1. clean NiSi(010) (Pnma setting, b the shortest axis), surface Ni atom (bonded to 4 Si, and to Cl of the adsorbate; 0.2 Å above the adsorbate-free surface's top heavy atom) beside intact adsorbed InCl3, coverage 0.89 × 10¹⁴ cm⁻²: r2SCAN ΔSCF on r2SCAN+rVV10 geometries (remark: its lab check passed, but had no case like this; the thin slab distorts; the surface is metastable, as it has a lower form; partly dissociated, with a bond stretched by over 18%; its calibration, in a metal, may not carry over; at best metastable, as a reacted form is lower) BE(Ni 2p3/2) relative to the Fermi edge with single-line experimental calibration 852.91 eV